When AgCuGaInSe₄ (I4̄) (biaxial ε∥ = +2%, (100) plane) is calculated with SOGGA, the atomic volume is 24.2 Å^3/atom.